Relaxed structures from a DFT study of S at the coincidence interface of Mo(110) with N-terminated WC-type TaN(0001)

They can include metastable forms and reference structures, such as a clean host or a free molecule. Learned potentials proposed many of the starting structures, and made any amorphous part.

A periodic cell (Mo89N56STa42), relaxed in r2SCAN with the first 43 atoms held:
188
Lattice="0 7.7175 0 -13.6428 0 0 0.6107 1.8029 22.695" pbc="T T T"
Ta -2.503 2.002 19.205
Ta -5.38 2.527 19.199
Ta -0.578 4.255 19.222
Ta -3.467 4.739 19.202
Ta -6.343 5.292 19.223
Ta -1.54 6.986 19.209
Ta -4.421 7.488 19.194
Ta -7.311 8.058 19.226
Ta 0.396 9.234 19.241
Ta -8.296 3.112 19.259
Ta -11.268 3.704 19.316
Ta -9.288 5.874 19.284
Ta -12.262 6.477 19.276
Ta -10.272 8.638 19.3
N -6.949 1.996 20.497
N -7.91 4.771 20.52
N -5.987 6.945 20.514
N -8.869 7.511 20.513
N -9.873 2.564 20.58
N -13.005 3.226 20.629
N -2.207 3.646 20.614
N -5.044 4.138 20.58
N -0.305 5.943 20.621
N -3.147 6.373 20.606
N -12.034 8.201 20.637
N -1.248 8.647 20.626
N -4.09 9.1 20.596
N -10.993 5.407 20.696
Mo -2.553 1.939 22.058
Mo -5.4 2.187 22.071
Mo -0.736 4.326 22.074
Mo -3.5 4.634 22.053
Mo -12.505 6.724 22.143
Mo -1.613 6.983 22.061
Mo -4.436 7.294 22.051
Mo 0.211 9.377 22.099
Mo -10.798 1.793 22.237
Mo -8.129 2.03 22.219
Mo -9.119 4.539 22.16
Mo -6.352 4.677 22.176
Mo -9.86 7.12 22.222
Mo -7.203 7.239 22.205
Mo -11.783 4.179 22.285
Mo -2.38 1.402 1.627
Mo -7.859 1.481 1.614
Mo -5.096 1.48 1.601
Mo -8.787 4.024 1.649
Mo -3.277 4.008 1.605
Mo -6.012 4.056 1.598
Mo -1.463 6.508 1.632
Mo -6.919 6.63 1.614
Mo -4.186 6.606 1.594
Mo -13.327 1.313 1.748
Mo -11.505 3.923 1.733
Mo -0.563 3.905 1.672
Mo -12.424 6.466 1.729
Mo -9.683 6.572 1.727
Mo -10.599 1.387 1.752
Mo -6.028 7.895 3.831
Mo -9.679 2.686 3.907
Mo -6.938 2.736 3.86
Mo -1.504 2.728 3.903
Mo -4.216 2.755 3.853
Mo -10.582 5.248 3.936
Mo -13.328 5.27 3.925
Mo -7.843 5.278 3.883
Mo -5.123 5.325 3.85
Mo -2.403 5.302 3.87
Mo -8.757 7.827 3.89
Mo -3.31 7.894 3.856
Mo -0.595 7.859 3.922
Mo -12.424 2.688 3.952
Mo -11.503 7.821 3.951
Mo -7.904 1.328 6.011
Mo -4.186 6.634 6.03
Mo -10.618 1.372 6.131
Mo -5.142 1.444 6.084
Mo -2.408 1.482 6.119
Mo -8.775 3.93 6.107
Mo -11.514 3.972 6.143
Mo -6.049 3.977 6.078
Mo -0.593 4.027 6.141
Mo -3.306 4.05 6.07
Mo -9.686 6.508 6.122
Mo -6.935 6.522 6.087
Mo -1.491 6.625 6.12
Mo -13.334 1.439 6.154
Mo -12.422 6.558 6.156
Mo -7.192 2.281 8.216
Mo -4.917 5.501 8.242
Mo -9.745 2.582 8.33
Mo -4.168 2.837 8.295
Mo -7.893 5.149 8.313
Mo -2.324 5.436 8.345
Mo -8.822 7.68 8.335
Mo -6.034 7.762 8.307
Mo -12.389 2.692 8.41
Mo -1.474 2.835 8.387
Mo -10.584 5.179 8.365
Mo -13.285 5.315 8.413
Mo -11.48 7.784 8.392
Mo -0.569 7.946 8.405
Mo -3.292 8.03 8.373
S -6.105 3.878 9.318
Mo -10.301 1.024 10.642
Mo -13.17 1.427 10.639
Mo -2.409 1.807 10.619
Mo -5.305 2.132 10.611
Mo -8.386 3.246 10.638
Mo -11.237 3.743 10.642
Mo -0.488 4.114 10.636
Mo -3.281 4.613 10.604
Mo -9.323 6.012 10.644
Mo -12.216 6.446 10.641
Mo -1.459 6.797 10.63
Mo -6.459 5.624 10.681
Mo -4.388 7.333 10.684
Mo -7.422 8.175 10.674
N -9.938 2.648 12.047
N -3.087 6.336 12.041
N -4.05 1.374 12.08
N -7.06 2.067 12.069
N -12.845 3.109 12.071
N -2.108 3.584 12.05
N -5.055 4.223 12.084
N -8.028 4.867 12.065
N -10.919 5.377 12.074
N -0.173 5.833 12.066
N -9.01 7.609 12.076
N -11.888 8.104 12.073
N -1.143 8.57 12.065
N -6.078 7.047 12.154
Ta -5.4 2.568 13.437
Ta -3.449 4.724 13.444
Ta -13.188 1.458 13.477
Ta -2.462 1.968 13.459
Ta -8.334 3.159 13.473
Ta -11.247 3.695 13.486
Ta -0.516 4.195 13.469
Ta -6.374 5.328 13.466
Ta -9.313 5.913 13.489
Ta -12.219 6.435 13.483
Ta -1.491 6.939 13.463
Ta -4.42 7.499 13.482
Ta -7.369 8.116 13.493
Ta -10.282 8.668 13.488
N -4.099 1.448 14.896
N -7.033 2.033 14.912
N -9.954 2.59 14.935
N -12.863 3.119 14.927
N -2.144 3.644 14.898
N -5.078 4.207 14.89
N -8.01 4.788 14.924
N -10.927 5.339 14.939
N -0.195 5.865 14.916
N -3.119 6.397 14.897
N -6.058 6.976 14.916
N -8.988 7.55 14.936
N -11.895 8.089 14.934
N -1.168 8.612 14.907
Ta -2.477 2.001 16.331
Ta -5.404 2.553 16.327
Ta -3.452 4.752 16.326
Ta -6.381 5.314 16.344
Ta -1.503 6.967 16.339
Ta -4.428 7.509 16.332
Ta -13.198 1.47 16.364
Ta -8.332 3.124 16.368
Ta -11.252 3.682 16.393
Ta -0.529 4.219 16.35
Ta -9.307 5.883 16.384
Ta -12.225 6.436 16.38
Ta -7.357 8.078 16.358
Ta -10.281 8.644 16.389
N -4.099 1.441 17.752
N -7.021 2.008 17.769
N -9.958 2.576 17.828
N -12.882 3.144 17.809
N -2.16 3.659 17.764
N -5.071 4.196 17.756
N -8.001 4.77 17.79
N -10.938 5.337 17.84
N -0.214 5.89 17.79
N -3.128 6.403 17.755
N -6.044 6.955 17.761
N -8.982 7.528 17.805
N -11.911 8.103 17.821
N -1.187 8.633 17.775

A slab (Mo89N56STa42), relaxed in r2SCAN with the first 43 atoms held:
188
Lattice="0 7.7175 0 -13.6428 0 0 0 0 34.03" pbc="T T F"
Ta -7.311 0.34 13.397
Ta -13.247 1.516 13.412
Ta -2.503 2.002 13.376
Ta -5.38 2.527 13.371
Ta -8.296 3.112 13.43
Ta -0.578 4.255 13.393
Ta -3.467 4.739 13.373
Ta -6.343 5.292 13.394
Ta -12.262 6.477 13.447
Ta -1.54 6.986 13.381
Ta -4.421 7.488 13.366
Ta -10.272 0.92 13.471
Ta -11.268 3.704 13.487
Ta -9.288 5.874 13.455
N -6.949 1.996 14.668
N -7.91 4.771 14.691
N -5.987 6.945 14.685
N -8.869 7.511 14.684
N -12.034 0.483 14.808
N -1.248 0.929 14.797
N -4.09 1.382 14.767
N -9.873 2.564 14.752
N -13.005 3.226 14.801
N -2.207 3.646 14.785
N -5.044 4.138 14.751
N -0.305 5.943 14.792
N -3.147 6.373 14.777
N -10.993 5.407 14.867
Mo -2.553 1.939 16.229
Mo -5.4 2.187 16.242
Mo -0.736 4.326 16.245
Mo -3.5 4.634 16.224
Mo -1.613 6.983 16.233
Mo -4.436 7.294 16.222
Mo -13.432 1.659 16.27
Mo -9.119 4.539 16.331
Mo -6.352 4.677 16.347
Mo -12.505 6.724 16.314
Mo -10.798 1.793 16.408
Mo -8.129 2.03 16.39
Mo -9.86 7.12 16.394
Mo -7.203 7.239 16.376
Mo -11.783 4.179 16.456
N -1.129 0.949 6.517
N -4.053 1.506 6.497
N -6.98 2.056 6.526
N -12.824 3.148 6.546
N -2.102 3.708 6.506
N -5.028 4.263 6.503
N -7.954 4.809 6.542
N -0.155 5.907 6.531
N -3.077 6.466 6.499
N -6.005 7.019 6.512
N -11.851 0.388 6.557
N -9.902 2.596 6.564
N -10.876 5.349 6.565
N -8.929 7.561 6.554
Ta -2.456 2.037 7.529
Ta -5.387 2.59 7.528
Ta -3.432 4.795 7.524
Ta -6.365 5.345 7.542
Ta -1.482 6.996 7.541
Ta -4.409 7.552 7.521
Ta -7.343 0.38 7.556
Ta -10.27 0.921 7.597
Ta -13.18 1.476 7.572
Ta -8.32 3.133 7.576
Ta -11.24 3.676 7.599
Ta -0.508 4.236 7.557
Ta -9.296 5.885 7.591
Ta -12.21 6.433 7.587
N -1.174 0.915 9.124
N -4.11 1.458 9.104
N -7.051 2.009 9.132
N -2.151 3.668 9.113
N -5.091 4.213 9.109
N -8.026 4.767 9.15
N -0.198 5.879 9.139
N -3.13 6.421 9.105
N -6.072 6.968 9.118
N -11.9 0.367 9.166
N -9.968 2.568 9.173
N -12.867 3.125 9.156
N -10.934 5.325 9.175
N -8.999 7.526 9.162
Ta -7.361 0.352 10.521
Ta -13.203 1.473 10.536
Ta -2.483 2.011 10.493
Ta -5.409 2.554 10.493
Ta -8.336 3.112 10.542
Ta -0.534 4.226 10.519
Ta -3.458 4.762 10.489
Ta -6.385 5.311 10.509
Ta -1.508 6.977 10.504
Ta -4.433 7.515 10.487
Ta -10.284 0.916 10.566
Ta -11.256 3.676 10.572
Ta -9.31 5.872 10.558
Ta -12.229 6.434 10.555
N -4.101 1.441 11.929
N -2.164 3.663 11.943
N -5.073 4.197 11.937
N -3.132 6.407 11.933
N -6.044 6.954 11.939
N -11.914 0.385 12.007
N -1.191 0.92 11.956
N -7.022 2.002 11.95
N -9.959 2.572 12.016
N -12.886 3.145 11.994
N -8.001 4.765 11.974
N -10.94 5.336 12.027
N -0.217 5.893 11.973
N -8.981 7.523 11.99
Mo -0.846 0.585 18.498
Mo -6.305 0.711 18.496
Mo -3.578 0.687 18.475
Mo -1.769 3.198 18.494
Mo -7.239 3.282 18.496
Mo -4.485 3.279 18.482
Mo -13.589 5.703 18.541
Mo -8.163 5.826 18.527
Mo -2.667 5.804 18.477
Mo -5.4 5.854 18.48
Mo -11.801 0.55 18.593
Mo -9.058 0.661 18.606
Mo -12.706 3.113 18.616
Mo -9.97 3.195 18.625
Mo -10.874 5.728 18.61
Mo -5.416 1.981 20.747
Mo -2.692 1.953 20.733
Mo -3.607 4.54 20.733
Mo -4.503 7.12 20.735
Mo -1.791 7.085 20.742
Mo -13.618 1.923 20.769
Mo -10.864 1.919 20.815
Mo -8.123 1.94 20.79
Mo -11.794 4.487 20.807
Mo -9.028 4.499 20.8
Mo -6.316 4.546 20.768
Mo -0.884 4.509 20.758
Mo -12.7 7.062 20.779
Mo -9.947 7.061 20.8
Mo -7.215 7.099 20.776
Mo -11.793 0.643 22.996
Mo -3.606 0.645 22.959
Mo -0.879 0.645 22.974
Mo -9.043 0.658 23.005
Mo -6.321 0.654 22.99
Mo -12.699 3.216 22.994
Mo -9.963 3.222 23.004
Mo -7.213 3.241 23.031
Mo -4.512 3.225 22.985
Mo -1.798 3.219 22.976
Mo -13.621 5.791 22.986
Mo -10.867 5.794 23.01
Mo -8.132 5.799 23.025
Mo -5.431 5.785 23.003
Mo -2.694 5.795 22.961
Mo -13.606 1.938 25.228
Mo -10.874 1.916 25.249
Mo -8.155 1.931 25.192
Mo -5.417 1.929 25.235
Mo -2.675 1.944 25.192
Mo -11.796 4.51 25.228
Mo -9.058 4.488 25.244
Mo -3.595 4.53 25.216
Mo -0.867 4.51 25.215
Mo -12.705 7.08 25.233
Mo -9.981 7.074 25.22
Mo -7.22 7.084 25.247
Mo -4.489 7.083 25.17
Mo -1.787 7.101 25.228
Mo -6.318 4.508 25.345
Mo -3.642 0.703 27.342
Mo -10.033 3.145 27.334
Mo -4.343 3.289 27.328
Mo -8.305 5.716 27.342
Mo -2.634 5.872 27.32
Mo -11.797 0.598 27.368
Mo -9.011 0.585 27.353
Mo -0.871 0.703 27.359
Mo -12.663 3.238 27.356
Mo -1.76 3.232 27.355
Mo -10.904 5.785 27.365
Mo -0.006 5.784 27.352
Mo -6.749 1.846 27.498
Mo -5.885 7.153 27.498
S -6.325 4.493 28.065

A slab (Mo89N56STa42), relaxed in r2SCAN with the first 43 atoms held:
188
Lattice="0 7.7175 0 -13.6428 0 0 0 0 34.03" pbc="T T F"
Ta -7.311 0.34 13.397
Ta -13.247 1.516 13.412
Ta -2.503 2.002 13.376
Ta -5.38 2.527 13.371
Ta -8.296 3.112 13.43
Ta -0.578 4.255 13.393
Ta -3.467 4.739 13.373
Ta -6.343 5.292 13.394
Ta -12.262 6.477 13.447
Ta -1.54 6.986 13.381
Ta -4.421 7.488 13.366
Ta -10.272 0.92 13.471
Ta -11.268 3.704 13.487
Ta -9.288 5.874 13.455
N -6.949 1.996 14.668
N -7.91 4.771 14.691
N -5.987 6.945 14.685
N -8.869 7.511 14.684
N -12.034 0.483 14.808
N -1.248 0.929 14.797
N -4.09 1.382 14.767
N -9.873 2.564 14.752
N -13.005 3.226 14.801
N -2.207 3.646 14.785
N -5.044 4.138 14.751
N -0.305 5.943 14.792
N -3.147 6.373 14.777
N -10.993 5.407 14.867
Mo -2.553 1.939 16.229
Mo -5.4 2.187 16.242
Mo -0.736 4.326 16.245
Mo -3.5 4.634 16.224
Mo -1.613 6.983 16.233
Mo -4.436 7.294 16.222
Mo -13.432 1.659 16.27
Mo -9.119 4.539 16.331
Mo -6.352 4.677 16.347
Mo -12.505 6.724 16.314
Mo -10.798 1.793 16.408
Mo -8.129 2.03 16.39
Mo -9.86 7.12 16.394
Mo -7.203 7.239 16.376
Mo -11.783 4.179 16.456
N -1.127 0.95 6.516
N -4.051 1.507 6.497
N -6.978 2.058 6.525
N -12.822 3.149 6.546
N -2.101 3.709 6.506
N -5.027 4.264 6.502
N -7.952 4.811 6.542
N -0.153 5.908 6.531
N -3.075 6.467 6.499
N -6.003 7.02 6.511
N -11.849 0.389 6.556
N -9.901 2.597 6.564
N -10.875 5.35 6.565
N -8.927 7.562 6.554
Ta -2.456 2.038 7.529
Ta -5.386 2.59 7.528
Ta -3.431 4.795 7.523
Ta -6.364 5.345 7.541
Ta -1.481 6.996 7.541
Ta -4.409 7.552 7.521
Ta -7.343 0.381 7.556
Ta -10.27 0.921 7.597
Ta -13.18 1.476 7.572
Ta -8.32 3.134 7.576
Ta -11.24 3.676 7.599
Ta -0.508 4.237 7.556
Ta -9.296 5.885 7.591
Ta -12.21 6.434 7.587
N -1.174 0.915 9.124
N -4.11 1.458 9.103
N -7.051 2.009 9.132
N -2.151 3.668 9.113
N -5.092 4.213 9.109
N -8.026 4.767 9.15
N -0.198 5.879 9.139
N -3.13 6.421 9.105
N -6.072 6.968 9.118
N -11.9 0.366 9.166
N -9.969 2.568 9.173
N -12.867 3.125 9.156
N -10.935 5.325 9.175
N -9 7.525 9.162
Ta -7.361 0.352 10.521
Ta -13.203 1.473 10.535
Ta -2.483 2.011 10.493
Ta -5.409 2.554 10.493
Ta -8.336 3.112 10.542
Ta -0.534 4.226 10.519
Ta -3.458 4.762 10.489
Ta -6.385 5.311 10.509
Ta -1.508 6.977 10.504
Ta -4.433 7.515 10.486
Ta -10.284 0.916 10.566
Ta -11.256 3.676 10.572
Ta -9.31 5.872 10.558
Ta -12.229 6.434 10.555
N -4.101 1.441 11.929
N -2.164 3.663 11.943
N -5.074 4.197 11.937
N -3.132 6.407 11.933
N -6.044 6.954 11.939
N -11.914 0.385 12.007
N -1.191 0.92 11.955
N -7.022 2.002 11.95
N -9.959 2.572 12.016
N -12.885 3.145 11.994
N -8.001 4.765 11.974
N -10.94 5.336 12.027
N -0.217 5.893 11.973
N -8.982 7.523 11.99
Mo -0.843 0.587 18.502
Mo -6.299 0.715 18.494
Mo -3.573 0.693 18.471
Mo -1.763 3.201 18.496
Mo -7.239 3.282 18.496
Mo -4.479 3.282 18.481
Mo -13.587 5.707 18.544
Mo -8.164 5.83 18.527
Mo -2.662 5.809 18.479
Mo -5.396 5.858 18.48
Mo -11.798 0.554 18.598
Mo -9.058 0.663 18.606
Mo -12.707 3.116 18.619
Mo -9.971 3.196 18.622
Mo -10.876 5.73 18.609
Mo -5.411 1.982 20.742
Mo -2.685 1.951 20.732
Mo -3.601 4.542 20.726
Mo -6.31 4.551 20.749
Mo -4.5 7.119 20.739
Mo -1.789 7.089 20.744
Mo -13.611 1.926 20.773
Mo -10.864 1.923 20.815
Mo -8.12 1.947 20.782
Mo -11.787 4.492 20.812
Mo -9.029 4.504 20.798
Mo -0.882 4.513 20.768
Mo -12.699 7.063 20.789
Mo -9.943 7.071 20.803
Mo -7.212 7.102 20.764
Mo -11.784 0.645 22.994
Mo -3.607 0.648 22.977
Mo -9.04 0.652 23.011
Mo -6.32 0.657 22.993
Mo -0.878 0.652 22.993
Mo -12.697 3.22 23.002
Mo -9.954 3.223 23.022
Mo -7.221 3.238 23.015
Mo -4.506 3.229 22.969
Mo -1.797 3.228 22.964
Mo -13.61 5.792 23
Mo -10.868 5.791 23.014
Mo -8.129 5.795 23.004
Mo -5.414 5.801 22.983
Mo -2.692 5.8 22.978
Mo -13.616 1.915 25.191
Mo -5.408 1.937 25.222
Mo -2.694 1.939 25.213
Mo -8.135 1.955 25.245
Mo -6.303 4.512 25.24
Mo -3.615 4.529 25.221
Mo -0.864 4.499 25.228
Mo -9.937 7.105 25.195
Mo -7.2 7.064 25.237
Mo -4.503 7.085 25.236
Mo -1.78 7.073 25.231
Mo -10.879 1.94 25.254
Mo -11.784 4.514 25.257
Mo -9.048 4.519 25.271
Mo -12.676 7.068 25.254
Mo -11.781 0.642 27.348
Mo -9.054 0.63 27.34
Mo -6.325 0.672 27.323
Mo -3.598 0.715 27.314
Mo -0.852 0.681 27.329
Mo -7.216 3.15 27.323
Mo -4.479 3.196 27.325
Mo -1.801 3.244 27.334
Mo -8.204 5.801 27.346
Mo -2.623 5.788 27.333
Mo -12.72 3.189 27.392
Mo -9.937 3.157 27.408
Mo -10.78 5.814 27.416
Mo -0.02 5.818 27.431
S -12.112 4.75 29.108

A slab (Mo89N56STa42), relaxed in r2SCAN with the first 43 atoms held:
188
Lattice="0 7.7175 0 -13.6428 0 0 0 0 34.03" pbc="T T F"
Ta -7.311 0.34 13.397
Ta -13.247 1.516 13.412
Ta -2.503 2.002 13.376
Ta -5.38 2.527 13.371
Ta -8.296 3.112 13.43
Ta -0.578 4.255 13.393
Ta -3.467 4.739 13.373
Ta -6.343 5.292 13.394
Ta -12.262 6.477 13.447
Ta -1.54 6.986 13.381
Ta -4.421 7.488 13.366
Ta -10.272 0.92 13.471
Ta -11.268 3.704 13.487
Ta -9.288 5.874 13.455
N -6.949 1.996 14.668
N -7.91 4.771 14.691
N -5.987 6.945 14.685
N -8.869 7.511 14.684
N -12.034 0.483 14.808
N -1.248 0.929 14.797
N -4.09 1.382 14.767
N -9.873 2.564 14.752
N -13.005 3.226 14.801
N -2.207 3.646 14.785
N -5.044 4.138 14.751
N -0.305 5.943 14.792
N -3.147 6.373 14.777
N -10.993 5.407 14.867
Mo -2.553 1.939 16.229
Mo -5.4 2.187 16.242
Mo -0.736 4.326 16.245
Mo -3.5 4.634 16.224
Mo -1.613 6.983 16.233
Mo -4.436 7.294 16.222
Mo -13.432 1.659 16.27
Mo -9.119 4.539 16.331
Mo -6.352 4.677 16.347
Mo -12.505 6.724 16.314
Mo -10.798 1.793 16.408
Mo -8.129 2.03 16.39
Mo -9.86 7.12 16.394
Mo -7.203 7.239 16.376
Mo -11.783 4.179 16.456
N -1.13 0.949 6.517
N -4.054 1.506 6.498
N -6.982 2.056 6.526
N -12.825 3.148 6.547
N -2.104 3.708 6.507
N -5.03 4.263 6.503
N -7.956 4.809 6.543
N -0.156 5.907 6.531
N -3.079 6.466 6.499
N -6.006 7.019 6.512
N -11.852 0.388 6.557
N -9.904 2.596 6.564
N -10.878 5.349 6.565
N -8.93 7.561 6.554
Ta -2.456 2.037 7.529
Ta -5.387 2.59 7.528
Ta -3.432 4.795 7.524
Ta -6.365 5.345 7.542
Ta -1.482 6.996 7.541
Ta -4.409 7.551 7.521
Ta -7.343 0.38 7.556
Ta -10.27 0.921 7.597
Ta -13.18 1.476 7.572
Ta -8.32 3.133 7.576
Ta -11.241 3.676 7.6
Ta -0.509 4.236 7.557
Ta -9.296 5.885 7.591
Ta -12.211 6.433 7.588
N -1.173 0.915 9.124
N -4.11 1.458 9.104
N -7.05 2.01 9.132
N -2.151 3.668 9.113
N -5.091 4.213 9.109
N -8.026 4.767 9.15
N -0.197 5.879 9.14
N -3.129 6.421 9.106
N -6.071 6.968 9.118
N -11.9 0.367 9.166
N -9.968 2.568 9.173
N -12.867 3.125 9.156
N -10.934 5.325 9.175
N -8.999 7.526 9.162
Ta -7.361 0.352 10.521
Ta -13.203 1.473 10.536
Ta -2.483 2.011 10.494
Ta -5.409 2.554 10.493
Ta -8.336 3.112 10.542
Ta -0.533 4.226 10.519
Ta -3.458 4.762 10.489
Ta -6.385 5.311 10.509
Ta -1.508 6.977 10.504
Ta -4.433 7.515 10.487
Ta -10.284 0.916 10.566
Ta -11.256 3.676 10.572
Ta -9.31 5.872 10.559
Ta -12.229 6.434 10.555
N -4.101 1.441 11.929
N -2.164 3.663 11.944
N -5.073 4.197 11.937
N -3.132 6.407 11.933
N -6.044 6.954 11.939
N -11.914 0.385 12.007
N -1.191 0.92 11.956
N -7.022 2.002 11.95
N -9.959 2.572 12.016
N -12.885 3.145 11.994
N -8.001 4.765 11.974
N -10.94 5.336 12.027
N -0.217 5.893 11.973
N -8.982 7.523 11.99
Mo -0.847 0.584 18.501
Mo -6.303 0.71 18.497
Mo -3.575 0.69 18.471
Mo -1.765 3.198 18.495
Mo -7.241 3.279 18.495
Mo -4.484 3.279 18.482
Mo -13.59 5.705 18.543
Mo -8.166 5.827 18.527
Mo -2.665 5.806 18.478
Mo -5.397 5.855 18.479
Mo -11.799 0.551 18.597
Mo -9.062 0.659 18.604
Mo -12.71 3.114 18.618
Mo -9.973 3.194 18.623
Mo -10.878 5.727 18.609
Mo -2.691 1.947 20.734
Mo -5.414 1.978 20.741
Mo -3.601 4.537 20.724
Mo -4.505 7.114 20.741
Mo -1.791 7.089 20.744
Mo -13.613 1.922 20.77
Mo -10.87 1.918 20.811
Mo -8.125 1.94 20.787
Mo -11.791 4.489 20.812
Mo -9.033 4.497 20.795
Mo -6.316 4.545 20.755
Mo -0.888 4.51 20.764
Mo -12.703 7.06 20.787
Mo -9.946 7.066 20.804
Mo -7.217 7.097 20.76
Mo -11.79 0.638 23.002
Mo -9.045 0.648 23
Mo -3.614 0.646 22.98
Mo -0.887 0.645 22.993
Mo -6.324 0.652 22.994
Mo -12.704 3.214 22.998
Mo -9.957 3.213 23.022
Mo -7.221 3.231 23.016
Mo -4.509 3.226 22.972
Mo -1.794 3.216 22.965
Mo -13.618 5.791 22.993
Mo -10.873 5.782 23.01
Mo -8.133 5.791 23.015
Mo -5.418 5.797 22.974
Mo -2.703 5.798 22.98
Mo -13.607 1.938 25.224
Mo -10.879 1.924 25.236
Mo -8.132 1.923 25.248
Mo -5.414 1.934 25.215
Mo -2.701 1.942 25.226
Mo -11.784 4.508 25.248
Mo -0.871 4.508 25.21
Mo -3.6 4.556 25.184
Mo -7.228 7.026 25.203
Mo -12.703 7.072 25.244
Mo -9.97 7.075 25.229
Mo -1.801 7.102 25.24
Mo -9.038 4.483 25.264
Mo -6.298 4.478 25.273
Mo -4.523 7.105 25.262
Mo -9.073 0.616 27.34
Mo -6.432 0.559 27.336
Mo -0.882 0.688 27.349
Mo -1.774 3.241 27.33
Mo -4.383 3.301 27.335
Mo -8.197 5.774 27.322
Mo -2.654 5.798 27.31
Mo -11.795 0.615 27.358
Mo -3.616 0.729 27.378
Mo -7.217 3.127 27.389
Mo -12.698 3.245 27.356
Mo -9.966 3.167 27.361
Mo -13.641 5.802 27.355
Mo -10.851 5.772 27.367
S -5.437 1.952 29.024
